Simulation summary

We ran DFT-r2SCAN on an O atom (bonded to 1 Ga and 3 Zn; to 1 Ga and 2 Zn without the defect; 2.20 Å from the defect) at an O vacancy (charge +2; the missing O was bonded to 2 In and 2 Zn; nearest metals Zn at 2.0 Å, In at 2.2 Å, In at 2.5 Å, Zn at 2.6 Å and Ga at 3.1 Å) in InGaZnO4 (amorphous) (remark: not checked against measurements; a learned potential made the glass; includes a lasting rearrangement of the glass; without the cell's charged background, about 0.2 eV higher per unit of positive charge; with the core hole its sign may differ) and found that its initial-state chemical shift of the O 1s binding energy from its mean in the defect-free film is 0.61 eV and its initial-state contribution to the O 1s binding energy shift, referenced to the same atom with no defect present is 0.88 eV.